QSGW predicts that 4H-silicon carbide (at 15 GPa) has a theoretical direct band gap of 4.804 eV. Experimentally, SiC (3C, F-43m) at ambient pressure has a smallest direct gap of 5.8 eV (X5v-X1c critical point transition, assigned with band calculation, reflectivity).
hybrid DFT (HSE06) gives InAlPSb (Pmm2) a theoretical direct band gap of 0.874 eV.